Within RPBE ΔSCF on r²SCAN+rVV10 geometries, a surface Ni atom (bonded to 5 Si; 0.1 Å below the surface's top heavy atom; one of 4 alike) of bare Pnma-NiSi(010) (shortest cell edge along b) (remark: its lab check passed, but had no case like this; the thin slab distorts; the surface is metastable, as it has a lower form) is found to have a Ni 2p3/2 binding energy shift relative to the substrate peak of -0.88 eV.
The reaction Cr(acac)3* + 3 H* (on O) → Cr vacancy holding 3 H + Cr(acac)3(g) at a top Cr atom (originally bonded to 5 O) on clean (01-12) surface of Cr2O3 (lateral cell area of 1.32 nm²) was studied in HSE06-D3(BJ)//r²SCAN+rVV10 (remark: not checked against measurements; a state may be metastable; crowded by its periodic images), where its desorption energy of the etching product equals 3.26 eV.
Hydrogen in an interstitial position paired with carbon in an interstitial position in Si (charge 0, spin 1/2, about C1 symmetry, nucleus: Si with 1 C at 1.84 Å and 2 Si at 2.28 Å, with the most spin) was studied in HSE06 (remark: the isotropic part lacks core polarization), where its ²⁹Si HFC A_xx (principal value of smallest magnitude) equals -118 MHz, its middle principal silicon-29 HFC value by magnitude equals -118 MHz and its largest-magnitude principal component of A(²⁹Si) equals -262 MHz.
Within scalar-relativistic r²SCAN, a pair of neutral H and Ru atoms in vacuum (minimum-energy electronic state among those found) is found to have a HOMO energy at 0.25 Å of -4.82 eV, a HOMO energy at 0.3 Å of -4.70 eV, a HOMO energy at 0.35 Å of -4.71 eV, a HOMO energy at 0.4 Å of -4.72 eV, a HOMO energy at 0.45 Å of -4.75 eV and a HOMO energy at 0.5 Å of -4.79 eV.